DFT results

With B3LYP-D4/C-PCM, we obtain for Cd(OH)(H<sub>2</sub>O)<sub>2</sub>–SH in an aqueous environment (before any attack on the bond shown by the dash) an interatomic distance r(Cd-S) for the bond to the departing group of 2.434 angstrom.